Computed values

With r2SCAN, we obtain for orthorhombic Cr3Pt5 (space group Cmmm) a polycrystalline longitudinal elastic wave velocity vl of 4.456 km/s, an aggregate shear-wave velocity VS of 2.233 km/s and a Debye temperature from elastic constants of 303.6 K.